When triclinic O12 Re2 Sr5 (P1) is calculated with a learned potential, which relaxed it where DFT didn't, the volume, as a learned potential alone relaxes it is 15.10 Å³ per atom, the formation energy, as a learned potential alone relaxes it is -2.574 eV per atom and the energy above rivals, as a learned potential alone relaxes it is 15 meV per atom.

We ran r²SCAN+rVV10 on tetragonal ordered Cs0.5Li0.5Cl (P4/nmm) and found that its density is 3.16 g/cm³, its energy above competing phases is 3 meV/atom and its cohesive energy is 3.49 eV/atom.

We ran r²SCAN+D3 on Na7Bi3O10 (P-1) and found that its volume is 13.2 Å³ per atom.

We ran r²SCAN+U on orthorhombic LiFeO2 (lithium iron dioxide) (Pnnm) and found that its largest altermagnetic splitting is 0.62 eV, its mean altermagnetic splitting is 0.135 eV and its lead of the best altermagnetic order over the best other is 88.7 meV per magnetic atom.